When HfRb2S3 (space group Cmcm) is calculated with r2SCAN+rVV10, the quadrupole coupling size (Hf) is 720 MHz and the highest NQR line (Hf) is 147 MHz.
When CrMnAc2O6 (space group Cmmm) is calculated with r2SCAN+U, the quadrupole coupling size (Cr) is 8.17 MHz, the highest NQR line (Cr) is 4.45 MHz, the field gradient Vzz (Ac) is 2.38 ×10²¹ V/m² and the field gradient's asymmetry (Ac) is 0.31.
We ran r2SCAN+rVV10 on Bi2PdRhSr2 (space group Ibam) and found that its quadrupole coupling size (Bi) is 36.0 MHz and its highest NQR line (Bi) is 5.75 MHz.
We ran r2SCAN+rVV10 on TaNiSe3 (space group P21/m) and found that its quadrupole coupling size (Ta) is 1265 MHz and its highest NQR line (Ta) is 266 MHz.
We ran r2SCAN meta-GGA on SnGaZn2 (space group I-42d) and found that its quadrupole coupling size (Ga) is 48.3 MHz, its highest NQR line (Ga) is 24.1 MHz, its field gradient Vzz (Sn) is -18.9 ×10²¹ V/m² and its field gradient's asymmetry (Sn) is 0.00.
We ran r2SCAN+rVV10 on Mg2CuGeSe4 (space group I-42m) and found that its quadrupole coupling size (Mg) is 0.564 MHz, its highest NQR line (Mg) is 0.169 MHz, its field gradient Vzz (Ge) is -0.10 ×10²¹ V/m², its field gradient's asymmetry (Ge) is 0.00, its quadrupole coupling size (Ge) is 0.487 MHz and its highest NQR line (Ge) is 0.081 MHz.
When LaCoC2 (space group P41) is calculated with r2SCAN meta-GGA, the quadrupole coupling size (Co) is 48.6 MHz and the highest NQR line (Co) is 10.1 MHz.
When BaGeWO6 (space group P-31c) is calculated with r2SCAN meta-GGA, the quadrupole coupling size (Ge) is 6.59 MHz, the highest NQR line (Ge) is 1.10 MHz, the field gradient Vzz (W) is 3.04 ×10²¹ V/m², the field gradient's asymmetry (W) is 0.00, the field gradient Vzz (O) is 4.30 ×10²¹ V/m² and the field gradient's asymmetry (O) is 0.36.
We ran r2SCAN+rVV10 on BaVSe3 (space group P21/m) and found that its quadrupole coupling size (V) is 9.87 MHz and its highest NQR line (V) is 2.12 MHz.
When Zr4Cu2S (space group C2/m) is calculated with r2SCAN meta-GGA, the quadrupole coupling size (S) is 1.26 MHz and the highest NQR line (S) is 0.699 MHz.
We ran r2SCAN meta-GGA on ScTi2InC (space group P4/mmm) and found that its quadrupole coupling size (Ti) is 74.3 MHz, its highest NQR line (Ti) is 15.9 MHz, its field gradient Vzz (In) is 1.75 ×10²¹ V/m², its field gradient's asymmetry (In) is 0.00, its quadrupole coupling size (In) is 32.8 MHz and its highest NQR line (In) is 5.46 MHz.
We ran r2SCAN meta-GGA on PdPtAuZn (space group P4mm) and found that its quadrupole coupling size (Zn) is 2.69 MHz and its highest NQR line (Zn) is 0.808 MHz.
We ran r2SCAN meta-GGA on Ca3Ru4Sn4 (space group I-43m) and found that its quadrupole coupling size (Ru) is 42.4 MHz, its highest NQR line (Ru) is 12.7 MHz, its field gradient Vzz (Sn) is -20.1 ×10²¹ V/m² and its field gradient's asymmetry (Sn) is 0.00.
When CsBaPSe4 (space group P21/m) is calculated with r2SCAN+rVV10, the quadrupole coupling size (Ba) is 36.1 MHz, the highest NQR line (Ba) is 18.5 MHz, the field gradient Vzz (P) is 1.29 ×10²¹ V/m² and the field gradient's asymmetry (P) is 0.23.
When LiMnInI4 (space group P21/m) is calculated with r2SCAN+U+rVV10, the quadrupole coupling size (Mn) is 21.3 MHz, the highest NQR line (Mn) is 6.39 MHz, the field gradient Vzz (In) is -2.91 ×10²¹ V/m², the field gradient's asymmetry (In) is 0.28, the quadrupole coupling size (In) is 54.2 MHz and the highest NQR line (In) is 8.98 MHz.
When SnTh2K2Te6 (space group C2/m) is calculated with r2SCAN+rVV10, the quadrupole coupling size (Th) is 349 MHz, the highest NQR line (Th) is 104 MHz, the field gradient Vzz (Sn) is -3.03 ×10²¹ V/m² and the field gradient's asymmetry (Sn) is 0.35.